Simulation summary

[PBEsol ΔSCF on r2SCAN+rVV10 geometries] (0001) face of beta-Si₃N₄ bearing 6.0 OH and 6.0 NH species per square nanometre, surface N atom (bonded to 2 H and 2 Si; donating 2 H bonds to O; 1.3 Å below the adsorbate-free surface's top heavy atom) beside intact adsorbed ZrCl4, θ = 0.67 nm⁻² (remark: its lab check passed, but had no case like this; the surface is metastable, as it has a lower form; a bond of the surface opens): N 1s core ionization energy (relative to the vacuum level of the surface with no adsorbate, calibrated using one experimental peak) = 405.72 eV, nitrogen 1s core-electron binding energy shift (ΔCEBE) from the same level in the substrate = 2.80 eV
[RPBE//rev-vdW-DF2] cleavage of Nb(CH₃)₃Cl₂* into Nb(CH₂)(CH₃)₂Cl₂* + H* on a NbSi₂(101̄2) slab terminated by Si and pre-covered by 3.3 N(CH₃)₂ per nm², 1.53 nm² surface supercell (remark: the layer rearranges into a higher form than its reference, and a lower one may exist; the search may have missed a lower arrangement of the layer): apparent activation energy relative to the gas-phase reactant = 2.51 eV, ETS(covered) − ETS(clean), both relative to the gas phase = 1.58 eV
[rev-vdW-DF2] reaction Ru(C2H5)Cp(CO)2* → RuCp(CO)2* + C2H5* on Ru(0001) precovered with 10.1 O per nm², 1.59 nm² surface supercell (remark: this method missed its lab check on clean surfaces' barriers): energy barrier for the surface reaction from the adsorbed initial state = 0.92 eV
[RPBE on r2SCAN geometries] W (Pm3̄n, #223), point defect Y_W, most stable of the symmetry-inequivalent sites (remark: not checked against measurements): heat of solution of Y from bulk yttrium = 2.40 eV